First-principles data

r²SCAN predicts that Nb5As (space group Cmmm) has a volume of 17.4 Å³/atom.

PBEsol predicts that Ca3LaNP2 (space group Immm) has a formation energy of -1.19 eV/atom.

HSE06 predicts that Pb4Sn3S7 (space group Imm2) (-4.5% uniaxial strain along [100]) has a volume of 25.2 Å³/atom.

PBEsol predicts that NiSrH6 (space group R-3m) has a transverse speed of sound in a polycrystal of 2.697 km/s and an elastic Debye temperature of 429.1 K.

r²SCAN gives PdSrBr6 (space group R-3) a formation energy of -1.16 eV/atom.

PBE0 gives AgYO2 (space group P63/mmc) a theoretical band gap of 4.73 eV.

PET-OMat-S (machine-learned potential) gives Cr6CoNi (space group P-6m2) a volume of 11.5 Å³/atom.

r²SCAN predicts that WMoPt2 (space group Cmmm) has a formation energy of -0.23 eV/atom.

r2SCAN+D3(BJ) gives AsFCl2 (space group Cm) (remark: doubtful: it relaxed to a cell whose proportions differ from the given one's by over 8%) an electron effective mass of 1.11 m_e.

PBEsol predicts that IrCo3Na4Te8 (space group R-3m) has a density of states within about 0.4 eV of the Fermi level of 0.423 states/eV per atom, an elastic constant C11 of 62.97 GPa, an elastic constant C12 of 31.40 GPa, an elastic constant C13 of 23.83 GPa, an elastic constant C33 of 81.40 GPa and an elastic constant C44 of -8.54 GPa.

r²SCAN predicts that Ga2Al2ScN5 (space group Imm2) has a theoretical smallest direct gap of 3.132 eV.

r²SCAN gives ZrCdN2 (space group I41/amd) an electron effective mass of 0.23 m_e.

r²SCAN predicts that Au4RuSc5 (space group P4/mmm) has a volume of 18.8 Å³/atom.

HSE06 predicts that NbC (space group P-6m2) (uniaxially strained by -1.6% along [0001]) has a theoretical band gap of 0.00 eV. Measurements on unstrained NbC (NaCl type, Fm-3m) find a band gap of 0 eV (a metal, no gap).

PBEsol+DMFT gives RhNiZnGa (space group F-43m) (+1.2% biaxial strain in the (110) plane) a largest lasting moment of a d shell in the paramagnet of 0.091 μB, a largest instantaneous moment of a d shell of 1.103 μB and a mass enhancement of the quasiparticles of 1.225.

CHGNet 0.3.0 (machine-learned potential) predicts that NiPtAu2Ag4 (space group Pm) (+3% biaxial strain in the (001) plane) has an energy relative to the unstrained cell of 10.64 meV/atom and a mean in-plane stress, positive in tension of 2.946 GPa.